Computed values

compound  space group  system  method  remark  volume difference from the pure host crystal per cobalt atom [Å^3]
TiN  Fm3̄m  ordered alloy with Co substituting for 1 of 8 Ti atoms, neutral Ti7CoN8 cell of symmetry Fm-3m  r²SCAN  good to about 1 Å³  -0.6